Q: What does PBEsol+D3 give for BaZnGa2Ge in I-4m2?
A: The density of states within about 0.2 eV of the Fermi level is 0.300 states/eV per atom.

Task: estimate the r²SCAN+rVV10 result for TaMoRuIr5 in Pmm2.
Answer: density of states within about 0.2 eV of the Fermi level 0.437 states/eV per atom

Task: estimate the PBEsol result for VRuCoCd in P4mm.
Answer: density of states within about 0.2 eV of the Fermi level 0.523 states/eV per atom, shear modulus (Hill average) 75.28 GPa, Young's modulus (Hill average) 199.3 GPa, elastic constant C11 306.9 GPa, elastic constant C12 155.2 GPa and elastic constant C13 146.6 GPa

Q: What does PBEsol give for Cu3SbS4 in P-43m (biaxial ε_∥ = -3%, (110) plane)?
A: The density of states within about 0.2 eV of the Fermi level is 0.525 states/eV per atom, the energy relative to the unstrained cell is 6.652 meV/atom and the mean in-plane stress, positive in tension is -1.867 GPa.

Q: What does PBEsol give for HfCoNiSi3 in R3m (+1.5% (0001) biaxial strain, out-of-plane dimension fixed)?
A: The density of states within about 0.2 eV of the Fermi level is 0.363 states/eV per atom, the energy relative to the unstrained cell is 7.225 meV/atom and the mean in-plane stress, positive in tension is 5.343 GPa.

Q: What does PBEsol give for Ca2Pt2Hg in Immm?
A: The density of states within about 0.2 eV of the Fermi level is 0.430 states/eV per atom, the shear modulus (Hill average) is 30.39 GPa, the Young's modulus (Hill average) is 81.52 GPa, the Poisson's ratio (Hill average) is 0.341, the longitudinal speed of sound in a polycrystal is 3.510 km/s and the transverse speed of sound in a polycrystal is 1.722 km/s.

Task: estimate the rMS-RPBEl result for CeZnCd in P-62m.
Answer: density of states within about 0.2 eV of the Fermi level 1.838 states/eV per atom, spin polarisation near the Fermi level 62.46 % and largest spin moment on one atom 0.776 μB

Task: estimate the PBEsol result for Ta4VW in C2/m.
Answer: density of states within about 0.2 eV of the Fermi level 1.208 states/eV per atom

Q: What does PBEsol give for CoNi2Ge in P4/mmm (constrained to the CoNi2Sn lattice)?
A: The density of states within about 0.2 eV of the Fermi level is 1.039 states/eV per atom, the mean Fermi velocity is 1.415 10⁵ m/s, the spin polarisation near the Fermi level is -72.49 % and the largest spin moment on one atom is 0.840 μB.

Q: What does rev-vdW-DF2 give for GeS in Imma (at 6 GPa)?
A: The density of states within about 0.2 eV of the Fermi level is 0.065 states/eV per atom.

Task: estimate the revTPSS result for Zr5AlC2 in P-6m2.
Answer: density of states within about 0.2 eV of the Fermi level 0.432 states/eV per atom

Q: What does HSE06 give for Zr3ReAl3Si2 in P-62m (under uniaxial strain of +3% in the [0001] direction, other dimensions fixed)?
A: The density of states within about 0.2 eV of the Fermi level is 0.433 states/eV per atom, the energy relative to the unstrained cell is 12.10 meV/atom and the uniaxial stress, positive in tension is 7.378 GPa.

Q: What does LDA+SOC give for CaInF6 in Fm-3m (remark: doubtful: the average over energy may be far from the value at the Fermi level itself, and can even change the other way)?
A: The density of states within about 0.2 eV of the Fermi level is 1.637 states/eV per atom.

Task: estimate the r²SCAN+D3(BJ) result for InNbS3 in P21/m (on the lattice of AuNbS3).
Answer: density of states within about 0.2 eV of the Fermi level 0.305 states/eV per atom

Q: What does OFR2 give for BaMg2Ge2 in I4/mmm?
A: The density of states within about 0.2 eV of the Fermi level is 0.291 states/eV per atom.

Q: What does HSE06 give for Ag2CuSnSe4 in I-4?
A: The density of states within about 0.2 eV of the Fermi level is 0.514 states/eV per atom.

Task: estimate the PBEsol result for Ca3Ga4Si2 in C2/m (uniaxial strain ∥ [100]: +1%).
Answer: density of states within about 0.2 eV of the Fermi level 0.302 states/eV per atom, energy relative to the unstrained cell 0.441 meV/atom and uniaxial stress, positive in tension 0.811 GPa

Q: What does r2SCAN give for PdCu4Ga in F-43m?
A: The density of states within about 0.2 eV of the Fermi level is 0.320 states/eV per atom.

Q: What does LDA+SOC give for Ni3AuSn2 in P6/mmm (remark: doubtful)?
A: The density of states within about 0.2 eV of the Fermi level is 0.627 states/eV per atom.

Q: What does r2SCAN give for Ti2WAl2 in C2/m (at 10 GPa)?
A: The density of states within about 0.2 eV of the Fermi level is 0.627 states/eV per atom.

Task: estimate the rSCAN result for SbGa3N2As2 in Cm (at 3 GPa).
Answer: density of states within about 0.2 eV of the Fermi level 0.194 states/eV per atom

Q: What does LDA give for Ag9Cu in C2/m (at 16 GPa)?
A: The density of states within about 0.2 eV of the Fermi level is 0.234 states/eV per atom.

Task: estimate the HSE12s result for Hf2In2C in R-3m (+3% (0001) biaxial strain, out-of-plane dimension fixed).
Answer: density of states within about 0.2 eV of the Fermi level 0.299 states/eV per atom

Task: estimate the HSE06 result for Ta3Ru2CN4 in P3m1.
Answer: density of states within about 0.2 eV of the Fermi level 0.500 states/eV per atom